Computed values

LaPtBiO6 in P312, no. 149 / PBEsol (remark: doubtful) / harmonic mean of the directional hole effective masses 1.890 m0
RbLiI2O6 in Pm, no. 6 / r²SCAN / lowest q = 0 optical phonon frequency ν_opt (minus sign if imaginary) 45.66 cm-1
Ta2TiB6 in P6/mmm / SevenNet-0 (machine-learned potential) / GH 97.69 GPa / VRH Young's modulus 265.1 GPa / elastic constant C11 481.1 GPa / elastic constant C12 285.9 GPa / elastic constant C13 204.7 GPa / elastic constant C33 441.5 GPa
ScGeTe3 in P-31m, no. 162 / rev-vdW-DF2 / volume 30.9 A^3/atom
K2ZnO2 in Ibam, no. 72 / SevenNet-0 (machine-learned potential) / ΔHf -1.35 eV atom⁻¹
CaAg2In in Fm-3m, no. 225 / r²SCAN / ΔHf -0.31 eV atom⁻¹
Ca2TeO in P4/mmm, no. 123 / MS1 (remark: doubtful: the cell and its end members may not have kept one structure) / ΔE_mix vs. Fm-3m CaO and Fm-3m CaTe 702.7 meV atom⁻¹
Sn3Pb2Si3 in Amm2, no. 38, at a pressure of 3 GPa / HISS / volume 28.1 A^3/atom
ZrIr5P in P4/mmm, no. 123 / HSE06 / elastic constant C33 537.8 GPa / elastic constant C44 130.5 GPa / Poisson's ratio (Voigt–Reuss–Hill average) 0.283 / longitudinal sound velocity vl (polycrystalline) 5.425 km s⁻¹ / polycrystalline transverse sound velocity 2.982 km s⁻¹ / Debye temperature ΘD from the average sound velocity 403.0 K
Mg2Bi3As in C2, no. 5 / PET-OMat-S+D3(BJ) (machine-learned potential) (remark: doubtful: it relaxed to a cell whose proportions differ from the given one's by over 8%) / ΔHf -0.06 eV atom⁻¹
Ta2NbAsSb2 in Amm2, no. 38 / r²SCAN / density 10.74 g/cc / average nearest-neighbor distance 2.689 Å / lattice parameter a 3.621 Å / lattice constant b 10.69 Å / unit cell dimension c 6.181 Å / average distance from the Sb site to its 6 nearest neighbors 2.799 Å
Li2BeS2 in Ibam, no. 72 / mBEEF / volume 14.4 A^3/atom